Calculated properties

With r2SCAN+rVV10, we obtain for a top Sn atom (originally bonded to 6 F) carrying 2 CH3COO (the surface has 2 F fewer) on (001) facet of SnF4 (1.65 nm² surface cell) a Bader partial charge on the tin atom of 2.79 e, a Q_Bader(ligands, total) of -1.12 e, an outward shift of the Sn atom of 0.35 Å, a bond length from the Sn atom to its nearest bonded surface atom of 2.06 Å and a number of surface bonds retained by the Sn atom of 4.